[transition-state theory on CCSD(T)//PBE0-D3(BJ)] gas-phase reaction Co(acac)(C2H4)2 + H2 → CoH(C2H4)2 + Hacac, acac: acetylacetonato (remark: not checked against measurements; the saddle lies below the separated products; a ground state's spin is unsure; oxidative addition wasn't searched): log10 of the pseudo-first-order rate constant in s⁻¹ at 100 Pa of co-reactant and 200 °C = -9.3, log10 of the pseudo-first-order rate constant in s⁻¹ at 100 Pa of co-reactant and 300 °C = -6.9, log10 of the pseudo-first-order rate constant in s⁻¹ at 100 Pa of co-reactant and 400 °C = -5.3